* Sr₂LiGe₃ (Fmmm): DFT-r2SCAN net spin moment 0.00 Bohr magnetons per atom
* NaInI4 (I-4): r2SCAN+rVV10 net spin moment 0.00 Bohr magnetons per atom
* RbGeIBr₂ (Amm2): r2SCAN+rVV10 net spin moment 0.00 Bohr magnetons per atom
* NiScP (Pnma): r2SCAN+rVV10 net spin moment 0.00 Bohr magnetons per atom
* La₂SrH₄O₂ (I4/mmm): DFT-r2SCAN net spin moment 0.00 Bohr magnetons per atom
* Pd₂Li₇ (P-3m1): DFT-r2SCAN net spin moment 0.00 Bohr magnetons per atom
* thallium fluoride-I: rev-vdW-DF2 net spin moment 0.00 Bohr magnetons per atom
* SnSe (R-3m): HSE06+D3 net spin moment 0.00 Bohr magnetons per atom
* Ag2Te3Se (P-3m1): DFT-PBEsol net spin moment 0.00 Bohr magnetons per atom
* RbTaO₄H₂ (P31m): DFT-PBEsol net spin moment 0.00 Bohr magnetons per atom
* CsSb₄O₆I (P6/mmm): r2SCAN+rVV10 net spin moment 0.00 Bohr magnetons per atom
* CaBiO2Cl (P21/m): DFT-r2SCAN net spin moment 0.00 Bohr magnetons per atom
* lithium hexahydridoplatinate(IV) (Li₂PtH₆) (Fm-3m): DFT-r2SCAN net spin moment 0.00 Bohr magnetons per atom
* NaCaTi2VSiO10 (P21): DFT-r2SCAN net spin moment 0.00 Bohr magnetons per atom
* LiTiRhSn (F-43m): DFT-r2SCAN net spin moment 0.00 Bohr magnetons per atom
* RhCoLi₂O₄ (R-3m): r2SCAN+rVV10 net spin moment 0.00 Bohr magnetons per atom